Calculated properties

C (Fd-3m), S on C's site next to interstitial H, charge 0, spin 1/2, about Cs symmetry, nucleus: C with 3 C at 1.47 to 1.55 Å and 1 S at 1.71 Å, 1.71 Å from the atom with the most spin, mean of 2 alike
functional: r2SCAN on HSE06 geometries
remark: in a test radical the isotropic part was over 25% off the all-electron value
carbon-13 contact hyperfine coupling: 64.4 MHz
¹³C anisotropic hyperfine parameter b (A∥ = a + 2b): 6.85 MHz

4H-SiC (P63mc), Se on C's site, 4H polytype, charge +1, spin 1/2, on the hexagonal site of C, about Cs symmetry, nucleus: C with 4 Si at 1.85 to 1.89 Å, 4.4 Å from the atom with the most spin, mean of 3 alike
functional: DD-PBE0 on HSE06 geometries
carbon-13 contact hyperfine coupling: 21.2 MHz
¹³C anisotropic hyperfine parameter b (A∥ = a + 2b): 0.92 MHz
net spin within the atom's Voronoi cell: 0.011 electrons